Computed values

ordered NbAs0.25P0.75 (#8)
functional: PET-MAD-S 1.6 (machine-learned potential)
energy relative to the C2 ordering: -4.904 meV atom⁻¹

Al2Ga2NP3 (#42)
functional: PET-MAD-S 1.6 (machine-learned potential)
energy relative to the C2 ordering: -0.183 meV atom⁻¹

indium gallium aluminum antimonide In2Ga2AlSb5 (#22)
functional: PBEsol
remark: doubtful: it relaxed to a cell whose proportions differ from the given one's by over 8%
energy relative to the C2 ordering: -1.542 meV atom⁻¹